LAK gives C16H10ZnN4O2 [P-1] (at 1 GPa) a calculated VBM–CBM gap of 2.59 eV.
r²SCAN gives Nb2Ag [No. 139] an average DOS within approximately ±0.2 eV of the Fermi level of 0.649 states/eV per atom and an average vF of 5.555 10⁵ m/s.
MACE-MPA-0 (machine-learned potential) predicts that gamma-TiAl (+2.25% uniaxial deformation along [110], cell otherwise fixed) has a strain-induced change in total energy of 4.389 meV atom⁻¹ and an axial stress under uniaxial loading (tensile positive) of 3.799 GPa.
SG4 predicts that BaScGeF [P4/nmm] has an atomic volume of 24.5 A^3/atom.
HSE gives Au6InSb [No. 139] a calculated VBM–CBM gap of 0.00 eV.
r2SCAN+SOC gives Ti3Mo5 [No. 123] (under biaxial strain of +1.2% in the (110) plane) an average DOS within approximately ±0.2 eV of the Fermi level of 1.058 states/eV per atom, a strain-induced change in total energy of 3.373 meV atom⁻¹ and an average in-plane normal stress (+ tensile, − compressive) of 2.626 GPa.
SCAN gives Sn3Pb3Se5Te [P4mm] (remark: doubtful: it includes the strain energy of another functional's geometry) an E_f of -0.44 eV atom⁻¹.
GGA-PBEsol gives LaCuAg3Si2 [No. 38] an E_f of -0.34 eV atom⁻¹.
PET-OMat-S (machine-learned potential) gives U2RhMg8 [No. 123] an E_f of 0.25 eV atom⁻¹.
r²SCAN gives BaSrY2O5 [No. 2] (P-1 configuration, 100% heteroatomic pairs) a reciprocal of the direction-averaged inverse hole effective mass of 1.451 m_e and a ΔE relative to the Cm configuration of -3.075 meV atom⁻¹.
r2SCAN-L gives Nb2GaC [No. 166] an atomic volume of 14.7 A^3/atom.
MS-B86bl gives Zn6Hg2S6TeSe [No. 44] (under biaxial strain of +1.6% in the (001) plane) a calculated Eg (direct) of 0.905 eV.
GGA-PBEsol predicts that ZrCu2Sn [No. 194] has a reflectivity R(λ = 589 nm) of 55.69 %, a refractive index at 589 nm of 4.694, an imaginary refractive index (589 nm) of 3.155, a refractive index at 193 nm of 1.411 and an imaginary refractive index (193 nm) of 2.340.
HSE gives Hf4C2GeZn [No. 187] an E_f of -0.77 eV atom⁻¹.
GGA-PBEsol predicts that Mg4La2PtAg [Amm2] has an incompressibility of 57 GPa.
PET-MAD-S 1.6 (machine-learned potential) gives Na2Al2As3 [No. 14] (under biaxial strain of -1.2% in the (010) plane) a strain-induced change in total energy of 1.621 meV atom⁻¹ and an average in-plane normal stress (+ tensile, − compressive) of -0.966 GPa.